Calculated properties

Compound & Space group & System & Theory & Remark & Result \\
\hline
BaSrAu6Ga4 & P6/mmm & - & PBEsol & doubtful & density of states within about 0.4 eV of the Fermi level 0.444 states/eV per atom \\
WRh3 & C2/m & neutral antisite W on the Rh sublattice (site 2 of 3), 32-atom cell & PBEsol & - & density of states within about 0.4 eV of the Fermi level 0.745 states/eV per atom \\
Ta2GaC MAX phase & P63/mmc & - & r²SCAN+rVV10 & - & density of states within about 0.4 eV of the Fermi level 0.326 states/eV per atom \\
A15 V3Au & Pm-3n & Hf substituting for V, 1 in 24 & r2SCAN & doubtful & density of states within about 0.4 eV of the Fermi level 1.061 states/eV per atom; spin polarisation near the Fermi level 9.53 %; net spin moment of the cell 5.84 μB; largest spin moment on one atom 1.455 μB \\
Hf2Ge & I4/mcm & Au-for-Ge substitution, 1 in 8 & SCAN+rVV10 & - & density of states within about 0.4 eV of the Fermi level 0.581 states/eV per atom \\
rhombohedral MoB2 & - & vanadium-for-Mo substitution, 1 in 8 & HSE06 & - & density of states within about 0.4 eV of the Fermi level 0.260 states/eV per atom \\
Mg2TaAlB8 & P6/mmm & neutral Al vacancy, 48-atom cell & PBEsol & - & density of states within about 0.4 eV of the Fermi level 0.203 states/eV per atom \\
Pt3Ni4 & R3m & Pd substituting for Ni (site 2 of 4), 6.25% Pd & r2SCAN & - & density of states within about 0.4 eV of the Fermi level 0.826 states/eV per atom; spin polarisation near the Fermi level -57.89 %; net spin moment of the cell 16.34 μB; largest spin moment on one atom 1.089 μB \\
CsPd2F5 & C2/m & neutral F interstitial, 32-atom cell & r2SCAN & doubtful: the cells may differ in a second way, such as a distortion that only some of them made, so their differences needn't come from the stated change & density of states within about 0.4 eV of the Fermi level 0.431 states/eV per atom \\
2H-NbSe2 & - & S-for-Se substitution, 1 in 16 & LDA & doubtful: the cells may differ in a second way, such as a distortion that only some of them made, so their differences needn't come from the stated change & density of states within about 0.4 eV of the Fermi level 0.707 states/eV per atom \\
V2WTa2C5 & R3m & neutral vanadium vacancy (site 2 of 2), 40-atom cell & HSE06 & doubtful: the cells may differ in a second way, such as a distortion that only some of them made, so their differences needn't come from the stated change & density of states within about 0.4 eV of the Fermi level 0.281 states/eV per atom \\
SrAg3Se3 & R-3 & neutral B interstitial defect, 28-atom cell & r2SCAN & - & density of states within about 0.4 eV of the Fermi level 0.307 states/eV per atom \\
Sc2PS & Pmmn & - & r²SCAN+rVV10 & - & density of states within about 0.4 eV of the Fermi level 0.357 states/eV per atom \\
HfZrGa6 & P4/mmm & neutral Ga vacancy (next to 8 Ga and 4 Hf), 32-atom cell & HSE06 & - & density of states within about 0.4 eV of the Fermi level 0.302 states/eV per atom \\
SrMgIn2Al & I-4m2 & Cd-for-Mg substitution, 1 in 5 & HSE06 & - & density of states within about 0.4 eV of the Fermi level 0.219 states/eV per atom \\
Nb3S4 & P6_3/m & Zn-for-Nb substitution, 1 in 12 & GFN1-xTB (tight binding) & - & density of states within about 0.4 eV of the Fermi level 0.954 states/eV per atom \\
TaMoN & P4/nmm & Ca-for-Ta substitution, 1 in 8 & WC & - & density of states within about 0.4 eV of the Fermi level 0.291 states/eV per atom \\
LuPdAl & P31m & Ni-for-Pd substitution (6-fold site), 1 in 9 & r2SCAN & - & density of states within about 0.4 eV of the Fermi level 0.593 states/eV per atom \\
AlRh7Ni6Ag2 & I-42m & - & r2SCAN & - & density of states within about 0.4 eV of the Fermi level 1.216 states/eV per atom \\
LaAu2GaSi & P4/nmm & neutral antisite Ga on the La sublattice, 40-atom cell & r²SCAN+SOC & - & density of states within about 0.4 eV of the Fermi level 0.374 states/eV per atom \\
Pd5CdP & P4/mmm & Se-for-P substitution, 1 in 4 & PBEsol & - & density of states within about 0.4 eV of the Fermi level 0.376 states/eV per atom \\
Ti4As3 & I-43d & - & LDA & - & density of states within about 0.4 eV of the Fermi level 0.829 states/eV per atom \\
Ni2In3 & P-3m1 & Sc-for-Ni substitution, 16.7% Sc & r2SCAN & - & density of states within about 0.4 eV of the Fermi level 0.410 states/eV per atom \\
MgRhPdZn & F-43m & Ca-for-Mg substitution, 1 in 8 & r2SCAN & - & density of states within about 0.4 eV of the Fermi level 0.291 states/eV per atom \\